α-cristobalite SiO2(101) with 4.9 single silanols per nm², O atom (in a molecule with no bond to the surface; bonded to C and Si; accepting an H bond from O; one of 3 alike) of intact adsorbed SiPh(OMe)3, coverage 0.61 per nm²
functional: HSE06 ΔSCF on r2SCAN+rVV10 geometries
remark: its lab check passed, but had no case like this
core-level O 1s binding energy (from the vacuum level of the adsorbate-free surface, calibrated to one measured line): 538.56 eV
core-level O 1s binding-energy shift (relative to the substrate's own line): 0.61 eV

hydroxylated α-Al2O3(0001) (15.3 bridging OH/nm²), surface O atom (bonded to H and 2 Al, and to Ru of the adsorbate; donating 2 H bonds to O; level with the adsorbate-free surface's top heavy atom; one of 2 alike) beside the adsorbed product of the step O-H* + RuCp2 → O-Ru(C5H5)* + CpH, coverage 0.73 per nm²
functional: HSE06 ΔSCF on r2SCAN+rVV10 geometries
remark: its lab check passed, but had no case like this; the product may have lower forms
core-level O 1s binding energy (from the vacuum level of the adsorbate-free surface, calibrated to one measured line): 535.58 eV
core-level O 1s binding-energy shift (relative to the substrate's own line): 1.42 eV